With HSE06 on r2SCAN geometries, we obtain for a Zn atom (bonded to 4 O; 2.86 Å from the defect) at an O vacancy holding one H (charge +1; as H on metal; the missing O was bonded to 3 In; nearest metals In at 2.1 Å, In at 2.1 Å, In at 2.2 Å, Zn at 2.9 Å and Ga at 3.4 Å) in amorphous InGaZnO4 cooled from the melt at 3 K/ps (remark: such values missed their lab check; a learned potential made the glass) a ⁶⁷Zn quadrupolar coupling constant C_Q of 21.6 MHz.